Calculated properties

We ran r²SCAN on ZrH<sub>2</sub>Te (R3m) and found that its second-order elastic constant C<sub>11</sub> is 199 GPa, its second-order elastic constant C<sub>12</sub> is 51.2 GPa, its second-order elastic constant C<sub>13</sub> is 32.0 GPa, its second-order elastic constant C<sub>33</sub> is 178 GPa, its second-order elastic constant C<sub>44</sub> is 41.3 GPa and its second-order elastic constant C<sub>14</sub> is 6.3 GPa.